Q: What does harmonic transition-state theory on RPBE//rev-vdW-DF2 give for the reaction MoH2Cp2* → MoH2(Cp)* + (Cp)* on Mo(110) precovered with 11.4 NH per nm² (1.75 nm² cell) (remark: may be too fast, as any rise to the separated fragments isn't counted)?
A: The log10 of the reaction probability per collision from the gas (300 °C, if the layer doesn't block it) is -31.1.

Q: What does harmonic transition-state theory on optB88-vdW//rev-vdW-DF2 give for the reaction H2O2* → 2 OH* on Rh(111) precovered with 6.0 Cl per nm² (1.01 nm² cell) (remark: the same calculation in rev-vdW-DF2 missed its lab check on clean surfaces' barriers; the saddle has no imaginary mode on a rigid slab; any barrier to entering the layer is left out; the saddle is mainly another motion than the bond's breaking)?
A: The log10 of the reaction probability per collision from the gas (300 °C, if the layer doesn't block it) is 0.0.

Q: What does harmonic transition-state theory on optB88-vdW//rev-vdW-DF2 give for the reaction Ru(CH2CHCHCH2)(PhEt)* → Ru(PhEt)* + CH2CHCHCH2* on Ru(0001) precovered with 1.3 PhEt per nm² (1.59 nm² cell, PhEt: ethylbenzene) (remark: the same calculation in rev-vdW-DF2 missed its lab check on clean surfaces' barriers; the barrier may be far too high, as the path may not begin at the reactant's lowest pose; DFT didn't follow the whole path; may be too fast, as any rise to the separated fragments isn't counted)?
A: The log10 of the reaction probability per collision from the gas (300 °C, if the layer doesn't block it) is 0.0.